Calculated properties

revPBE predicts that CuAgCl2 (P-4m2) has an ω_max(Γ) of the simulation cell of 208.8 cm^-1.
PBE predicts that In2Sc4AlN7 (Imm2) has a ΔHf of -1.09 eV per atom.
LDA gives the (11-20) facet of In2CS (R3m) (3.8 Å film) a VBM depth below vacuum of 5.44 eV.
PBE+D3(BJ) gives Janus PtSSe (P3m1) a lattice parameter a of 3.680 Å, a c-axis lattice parameter of 4.684 Å, a crystallographic density Dx of 9.255 g/cm³, a mean NN distance of 2.453 Å and a mean interlayer distance of 4.684 Å.
LDA gives the (10-10) facet of WAs (P6_3mc) (10.5 Å film) (remark: doubtful: it includes the strain energy of another functional's geometry) a surface energy of -0.22 J/m².
mBJ predicts that ScAlIn2O6 (R3) has an electron effective mass of 0.41 m₀.
LDA gives the (11-20) surface of SrGaAl (P-6m2) (6.6 Å film) a calculated band gap of 0.00 eV.
PBEsol predicts that boron substituting for germanium in GeSi2N4 (I-42d) (1 in 4) has a net magnetic moment of the simulation cell (spin only) of 0.999 μB and a largest single-site spin moment (m_max) of 0.034 μB.
PBE+D3(BJ) predicts that Sb2SSeTe (Pm) has a K0 of 34 GPa.
r2SCAN predicts that tetragonal double perovskite Sr2GaSbO6 has an atomic volume of 12.2 Å^3/atom.
PBE+D3(BJ) predicts that a sheet of HfSnS2Se2 (P2/m) (2 layers) has a workfunction of 6.05 eV.
LDA predicts that a neutral interstitial fluorine atom in ordered Cd0.5Zn0.5O (P3m1) (36-atom cell, from the pure elements) (remark: doubtful: it includes the strain energy of another functional's geometry) has a formation enthalpy of -1.61 eV.
LDA gives orthorhombic FeS2 a calculated minimum direct energy gap of 1.048 eV.
PBEsol predicts that a neutral Al vacancy (8-fold site) in IrCu2Al3 (Cmmm) (24-atom cell) has a mean outward NN displacement Δr around the defect of -0.106 Å and a largest host-atom relaxation distance of 0.239 Å.
PET-OMat-S (machine-learned potential) gives Bi substituting for Sn in SnSi2CGe2 (P3m1) (1 in 4) a substitution energy of 1.27 eV.
HSE06@PBE predicts that the (100) facet of Sr2MgB2S6 (C2/m) (14.5 Å film) has a calculated minimum direct energy gap of 2.559 eV.